Calculated properties

## RbPbI₂Br (#123), at 3 GPa
DFT (PBE) results
mean electron mass: 0.13 electron masses

## chalcopyrite CuGaS2 (I-42d)
HSE06 hybrid DFT results
computed band gap: 2.18 eV
experiment: band gap = 2.4 eV (chalcopyrite, 300 K)